1. C11H8Br3HgN3O (space group C2/m): r2SCAN+rVV10 formation energy per atom -0.11 eV atom⁻¹